Simulation summary

[HSE06 hybrid DFT] rhombohedral K2NpTa3O12 [R-3m]: theoretical band gap = 2.54 eV
[HSE06 hybrid DFT] monoclinic LaPr2NdN4 [P2/m] (remark: 4f levels left out): theoretical band gap = 0.62 eV
[HSE06 hybrid DFT] orthorhombic Y4C2PH [Cmcm]: theoretical band gap = 0.25 eV
[HSE06 hybrid DFT] triclinic YPTeS3 [P-1]: theoretical band gap = 1.57 eV
[HSE06 hybrid DFT] AgPtScO4 [Imma]: theoretical band gap = 2.37 eV
[HSE06 hybrid DFT] monoclinic KVO2(SO4)·3H2O [P21]: theoretical band gap = 4.68 eV
[r2SCAN meta-GGA] orthorhombic Y2AuSn3 [Fmmm]: theoretical band gap = 0.00 eV
[GW (G0W0@r²SCAN)] rhombohedral La2OSeF2 [R-3m]: theoretical band gap = 4.48 eV
[HSE06 hybrid DFT] rhombohedral Rb2CoPdCl6 [R-3m]: theoretical band gap = 1.67 eV
[HSE06 hybrid DFT] orthorhombic LuTeBr [Pmmn]: theoretical band gap = 1.89 eV
[r2SCAN meta-GGA] tetragonal Zr12TaIn3 [P4/mmm]: theoretical band gap = 0.00 eV
[HSE06 hybrid DFT] SrCoNpO5 [C2/c]: theoretical band gap = 2.50 eV